Computed values

IrMo3 (#223) by DFT-r2SCAN → bulk modulus 299 GPa
LaAgPb (P63mc) by DFT-r2SCAN → mean atomic volume 28 Å^3/atom
L10 MnGa (P4/mmm) by DFT-r2SCAN → elastic shear modulus 68.7 GPa, Young's modulus of elasticity 168 GPa
Re4CoOs3 (Amm2) by DFT-r2SCAN → mean atomic volume 14 Å^3/atom